DFT results

dielectric-dependent PBE0 gives the 4H-SiC/amorphous Zr$_{0.6}$Tm$_{0.4}$O$_{1.8}$ interface (remark: a learned potential made the glass; 4f levels left out) a theoretical electronic band gap of the insulating layer of 5.937 eV.

r2SCAN with HSE06 band edges gives a Hf$_2$Si/Si(001) stack, with As segregation (remark: this method failed its lab check) a barrier height Φ$_{Bn}$ of 0.27 eV and a barrier height Φ$_{Bp}$ of 0.85 eV.

r2SCAN gives the GaN/amorphous Nd$_{0.7}$P$_{0.3}$O$_{1.8}$ interface (remark: a learned potential made the glass) a volumetric mass density of the gate dielectric of 5.494 g/cm3 and an electronic dielectric constant of the gate insulator of 3.386.

r2SCAN+rVV10 with HSE06 band edges gives a ZnSe(110)/Ge$_2$ON$_2$(110) heterostructure a valence band offset of ZnSe with respect to Ge$_2$ON$_2$ of 1.10 eV and a conduction band offset of ZnSe with respect to Ge$_2$ON$_2$ of -1.02 eV.

r2SCAN+rVV10 predicts that the BaAg$_2$(011)/Zr$_3$GeO$_8$(101) interface has a shortest nearest-neighbor distance across the interface of 2.55 angstrom and an interfacial dipole energy of -0.52 eV.

r2SCAN+rVV10 gives the Ni$_3$Ge(111)/CaF$_2$(111) interface (remark: this method failed a lab check: work of separation) an interfacial work of separation of 0.45 J/m^2.

r2SCAN+rVV10 gives the interface between W(110) and TiAl-ended Ti$_3$AlN(001) an interfacial work of separation of 4.19 J/m^2, a W$_{ad}$ (capped at 2γ_metal) of 4.19 J/m^2, an angle of contact of 86 degrees and an interlayer distance at the interface of 2.24 angstrom.

r2SCAN+rVV10 with HSE06 band edges gives the Td-WTe$_2$–α-In$_2$Se$_3$ monolayer (octahedral In down) interface (remark: this method failed a lab check: a barrier's change between two contacts, against spectra) a barrier height Φ$_{Bn}$ of -0.143 eV and a barrier height Φ$_{Bp}$ of 1.68 eV.

r2SCAN+rVV10 with HSE06 band edges gives a TiS$_3$(001)/AgTcO$_4$(001) heterostructure a valence band offset of TiS$_3$ with respect to AgTcO$_4$ of 1.65 eV and a conduction band offset of TiS$_3$ with respect to AgTcO$_4$ of 0.22 eV.

r2SCAN+rVV10 predicts that the interface between Pt(001) and diamond-type C(111) (remark: this method failed its lab check) has an interfacial work of separation of 2.33 J/m^2, a W$_{ad}$ (capped at 2γ_metal) of 2.33 J/m^2 and an angle of contact of 94 degrees. Experimentally, Pt on C (graphite) has a work of adhesion of 2.19 J/m² (2073 K, liquid metal, carbon-free melt, non-equilibrium contact).

r2SCAN+rVV10 gives the CuAl$_2$(101)/CdCN$_2$(11$\bar{2}$0) interface a shortest nearest-neighbor distance across the interface of 1.95 angstrom and an interfacial dipole energy of 1.32 eV.

r2SCAN+rVV10 predicts that Ir(111) on BN(110) (zinc blende structure) has an interlayer distance at the interface of 1.95 angstrom.